DFT results

## molybdenum phosphide MoP (No. 187), isolated 0.65 nm thick (11-20) slab, slab of 4 atomic layers, ordered Cl adlayer (5.6 atoms/nm²) on the top surface
DFT (r2SCAN) results
remark: magnetic here, unlike the bulk, perhaps spuriously
height of Cl above the film's highest atom: 1.52 Å
shortest distance from adsorbed Cl to Mo: 2.47 Å